Simulation summary

a collision-limit estimate on r2SCAN-D4//PBE0-D3(BJ) predicts that the gas-phase reaction ScCp2Et → ScCp2 + Et (remark: not checked against measurements) has a log10 k∞ (s⁻¹), upper bound, 200 °C of -5.2, a log10 k∞ (s⁻¹), upper bound, 300 °C of -0.8 and a log10 k∞ (s⁻¹), upper bound, 400 °C of 2.2.